Computed values

ZrMnPt2 (space group Pmmm) ((001) biaxial strain, ε = -0.5%) was studied in PBEsol+DMFT (remark: not the ground state), where its maximum PM-phase persistent d-shell moment equals 2.935 Bohr magnetons and its largest instantaneous d-shell magnetic moment equals 3.250 Bohr magnetons.